{"formula": "dissociation of adsorbed NH2 into adsorbed NH and H on N-covered, Si-terminated tetragonal WSi2(112) (7.2 N nm⁻²)", "case": "1.24 nm² surface supercell", "xc": "harmonic transition-state theory on rev-vdW-DF2", "remark": "this method missed its lab check on clean surfaces' barriers; the surface itself rearranges", "log10 of the forward rate constant in s⁻¹ (200 °C)": -2.9, "log10 of the forward rate constant in s⁻¹ (300 °C)": -0.3, "log10 of the forward rate constant in s⁻¹ (400 °C)": 1.6, "log10 of the backward rate constant in s⁻¹ (300 °C, per site at unit coverages)": -0.3}
{"formula": "Ge–O bond cleavage in GeH(SiH3)2-OH (a cluster model of SiGe) by H3PO4 in aqueous solution", "case": "associative pathway, 3 additional explicit waters, etchant concentration 1 mol/L", "xc": "ωB97M-V/SMD//B3LYP-D4", "remark": "this method missed its lab check", "electronic energy of the reactant complex relative to the separated reactants [kJ/mol]": -44.3, "electronic energy of the first transition state relative to the separated reactants (Ge-O forms and H transfer) [kJ/mol]": -15.2, "electronic energy of the intermediate relative to the separated reactants (adduct) [kJ/mol]": -50.1, "electronic energy of the product complex relative to the separated reactants [kJ/mol]": -66.2}
{"formula": "InAl3P4", "sg": "P-43m", "case": "substitutional vanadium on the Al site, ordered alloy", "xc": "DD-RSH-CAM", "remark": "this method missed its lab check on levels", "zero phonon line (hole capture at charge -1) [eV]": 1.76, "relaxation energy (hole capture at charge -1) [eV]": 0.24, "mean phonon energy (hole capture at charge -1) [meV]": 38, "lower bound on the Huang Rhys factor (hole capture at charge -1)": 6.3, "classical barrier to nonradiative capture (hole capture at charge -1) [eV]": 2.39, "emission peak if radiative (hole capture at charge -1) [eV]": 1.52}
{"formula": "Si-site S substitution at the coincidence interface joining tetragonal MoSi2(110) to N-terminated wurtzite AlN(000-1)", "case": "Si-site substitutional solute 0.8 Å off the interface plane, 1 solute per 0.71 nm², 4:9 surface-cell ratio, 0.1° in-plane rotation, AlN under -2.8% and -3.1% strain", "xc": "r2SCAN", "remark": "not checked against measurements; an idealized interface, with no sites tried inside the AlN", "segregation energy from a substitutional site in bulk MoSi2 (negative if bound) [eV]": -1.20}
{"formula": "gallium nitride", "sg": "P63mc", "case": "Cr substituting for Ga at an undissociated basal screw dislocation, Burgers vector 1/3⟨11-20⟩, line along ⟨11-20⟩, core structure: shuffle set, in the middle of a six-membered ring, one defect per 12.7 Å of line", "xc": "r2SCAN", "distance from Cr to its nearest atom (at the core, charge 0) [Å]": 1.92, "Löwdin charge of Cr (at the core, charge 0) [e]": 1.28, "Hirshfeld moment of Cr (at the core, charge 0) [μB]": 2.71, "distance of its best site from the core's centre (charge 0) [Å]": 1.8, "excess Voronoi volume of its best site in the clean core (charge 0) [%]": 2.1}
{"formula": "molybdenum disilicide", "sg": "I4/mmm", "case": "0.2 at.% Si-rich", "xc": "RPBE + transition-state theory with r²SCAN vibrations", "remark": "the same calculation in r2SCAN missed its lab check on diffusion in compounds; a lower path may exist; may not be converged with the cell's size", "Arrhenius activation energy at 300 °C of the net-transport (not tracer) diffusivity of whole formula units (in the basal plane) [eV]": 4.10, "log10 of the net-transport (not tracer) diffusivity of whole formula units in cm²/s at 100 °C (in the basal plane)": -58.7, "log10 of the net-transport (not tracer) diffusivity of whole formula units in cm²/s at 300 °C (in the basal plane)": -39.4, "log10 of the net-transport (not tracer) diffusivity of whole formula units in cm²/s at 400 °C (in the basal plane)": -34.0}
{"formula": "HZO", "sg": "Pc", "case": "Mg_Hf-N_O associate, polar orthorhombic phase, Hf and Zr in alternate (001) planes, charge +2, spin 1/2, on the O site with 2 Hf and 1 Zr at a mean 2.11 Å, about C1 symmetry, nucleus: O with 2 Hf at 2.10 to 2.36 Å and 2 Zr at 2.22 Å, 3.64 Å from the atom with the most spin", "xc": "HSE06", "isotropic ¹⁷O hyperfine coupling a [MHz]": -2.60, "axial ¹⁷O hyperfine coupling b (A∥ = a + 2b) [MHz]": -1.26, "quadrupole coupling eQVzz/h of ¹⁷O [MHz]": 0.93, "field-gradient asymmetry η": 0.77, "net spin on the atom (in its Voronoi cell) [electrons]": 0.007, "net p spin on the atom (in its PAW sphere) [electrons]": 0.005}
{"formula": "isolated Zr adatom on Pd(111) at an A step (square microfacet)", "xc": "PBEsol", "remark": "the same calculation in r2SCAN+rVV10 missed its lab check on metal adatoms; the adatom is metastable, as it's lower once it enters or rearranges the surface", "adsorption energy at the step's foot, from the free atom (negative if bound) [eV]": -9.390}
{"formula": "the reaction H2O* → OH* + H* on Ir(111) precovered with 2.9 CH2CHCH2 per nm²", "case": "1.03 nm² cell", "xc": "optB88-vdW//rev-vdW-DF2", "remark": "not checked against measurements", "reaction energy (each species adsorbed separately) [eV]": -0.01}
{"formula": "rock-salt magnesium oxide", "case": "B_Mg-Sc_Mg associate, charge -1, spin 1/2, about Cs symmetry, nucleus: Mg with 6 O at 2.05 to 2.12 Å, 3.31 Å from the atom with the most spin", "xc": "HSE06", "remark": "the isotropic part lacks core polarization", "isotropic ²⁵Mg hyperfine coupling a [MHz]": -3.79, "axial ²⁵Mg hyperfine coupling b (A∥ = a + 2b) [MHz]": -0.29}
{"formula": "amorphous ternary oxide containing indium and zinc in a mole ratio of 5 to 1", "case": "In atom (with a share of the trapped electrons; neighbours O at 2.12, 2.13, 2.23 and 2.34 Å; nearest metal In at 2.90 Å; 1.53 Å from the defect) at an O vacancy (charge 0; the missing O was bonded to 3 In; nearest metals In at 1.5 Å, In at 1.9 Å, In at 2.7 Å, In at 2.8 Å and Zn at 2.9 Å)", "xc": "r2SCAN", "remark": "a learned potential made the glass", "gain of s electrons in the atom's sphere (relative to the same atom without the defect)": 0.11}
{"formula": "amorphous Ga2O3", "case": "O atom (bonded to 4 Ga; 2.97 Å from the defect) at interstitial H (charge -1; as H on metal; nearest metals Ga at 1.6 Å, Ga at 2.0 Å, Ga at 2.7 Å, Ga at 2.9 Å and Ga at 2.9 Å)", "xc": "r2SCAN", "remark": "not checked against measurements; a learned potential made the glass; usually not the lowest form at this charge; without the cell's charged background, about 0.2 eV higher per unit of positive charge; with the core hole its sign may differ", "initial-state O 1s binding-energy shift (relative to its element's mean in the defect-free film) [eV]": 0.00, "initial-state O 1s binding-energy shift (relative to the same atom without the defect) [eV]": -0.18}
{"formula": "gas-phase dissociative ionization e⁻ + MnCp(C2H4)(CO)2 → MnCp(C2H4)(CO) + CO⁺ + 2 e⁻", "xc": "r²SCAN-D4//ωB97X-D3(BJ)", "remark": "not checked against measurements; the double hybrid and the other functionals disagree; a ground state's spin is unsure", "thermochemical threshold energy at 0 K [eV]": 15.72}
{"formula": "a-As2Se3", "case": "one NH3 molecule, most favorable site in one cell, center to nearest glass atom 2.2 Å before insertion, shortest contact after insertion 2.38 Å for N–As, no thermal motion", "xc": "r²SCAN+rVV10", "remark": "a learned potential made the glass; counted from a lower form of the glass", "harmonic wavenumber of the guest with the glass held still (7th highest mode) [cm-1]": 520, "harmonic wavenumber of the guest with the glass held still (8th highest mode) [cm-1]": 480, "harmonic wavenumber of the guest with the glass held still (9th highest mode) [cm-1]": 220, "harmonic wavenumber of the guest with the glass held still (10th highest mode) [cm-1]": 200, "harmonic wavenumber of the guest with the glass held still (11th highest mode) [cm-1]": 150, "harmonic wavenumber of the guest with the glass held still (12th highest mode) [cm-1]": 120}
{"formula": "anatase-type TiO2 with a clean exposed (101) plane", "case": "ordered monolayer of the sulfonic acid C4H10O3S (R-SO3H → RSO3* + H*, R = butyl, H* on a surface anion), grafting density 2.58 molecules/nm², 1 per simulation cell", "xc": "r²SCAN+rVV10 on rev-vdW-DF2 geometries", "remark": "this kind of calculation missed its lab check; such changes were mostly too negative", "change in work function on coating (the step in the vacuum level, with no band bending) [eV]": -1.09}
{"formula": "reaction Al(N(CH3)2)Cl* → Al(N(CH3)2)* + Cl* on Al-terminated D023-ZrAl3(110)", "xc": "RPBE//rev-vdW-DF2", "remark": "this method puts whole depositions too far uphill", "reaction energy (each species adsorbed separately) [eV]": 0.40}